scalar-relativistic r2SCAN run on isolated neutral H–Rb diatomic system, lowest electronic state found, positive when Rb carries the partial positive charge finished: dipole moment with the atoms 1.2 Å apart = 1.56 D, dipole moment with the atoms 1.3 Å apart = 2.29 D, dipole moment with the atoms 1.4 Å apart = 3.02 D, dipole moment with the atoms 1.5 Å apart = 3.72 D, dipole moment with the atoms 1.6 Å apart = 4.37 D, dipole moment with the atoms 1.8 Å apart = 5.53 D
DFT-PBEsol run on perovskite-type CaHfO3, (111) film, +2% epitaxial strain, P21/c structure, pseudocubic cell with a ≤ b ≤ c (remark: the same calculation in PBEsol on the r2SCAN+rVV10 structure missed its lab check) finished: a-axis high-frequency permittivity ε_∞ = 4.46, ion-clamped dielectric constant along b = 4.46, cc component of the high-frequency dielectric tensor ε_∞ = 4.41
rev-vdW-DF2//r2SCAN+rVV10 run on F-terminated Si(100)-(2×1) (one F per dimer atom), etch step (*Si)2(*SiF)Si• + CH2F2(g) → (*Si)2(*SiF)SiF + CH2F(g) (the dangling bond taking F from CH2F2), simulation box with 1.18 nm² in-plane area (remark: not checked against measurements) finished: adsorption energy of the pre-reaction complex (negative if exothermic) = -0.39 eV, net energy change from isolated reactants to isolated products = -0.38 eV, reaction energy from separated reactants to adsorbed products = -0.71 eV, energy required to desorb the volatile reaction product = 0.33 eV
r2SCAN+rVV10 run on single gallium adatom on suspended monolayer WS2 (1H polytype) without defects, at its landing site finished: Bader charge on the Ga atom = 0.68 e, minimum Ga–S separation = 2.66 Å, minimum Ga–W separation = 3.44 Å